DFT results

Experimentally, SrCu2O2 (I41/amd) has a band gap of 3.3 eV (tetragonal, direct).
Task: estimate the PBE0 result for tetragonal SrCu₂O₂ (I4₁/amd).
Answer: computed widest DOS gap near the Fermi level E_F 3.932 eV and computed HOMO-LUMO gap 3.932 eV

Task: estimate the MACE-MPA-0 (machine-learned potential) result for cubic Cr₂CoGe (F4̄3m) (remark: without LO-TO splitting).
Answer: highest Γ-point phonon frequency 246 cm^-1

Task: estimate the HSEsol result for the (110) surface of CuBi3O6 (P2/m) (9.5 Å film) (remark: doubtful: it includes the strain energy of another functional's geometry).
Answer: E_surf 0.44 J/m²

Q: What does r2SCAN+SOC give for the cubic PdCuZnAl(110) surface (F4̄3m) (4.2 Å film) (remark: doubtful: the k-mesh, or the interpolation on it, may be too coarse)?
A: The E_vac − E_F is 4.67 eV.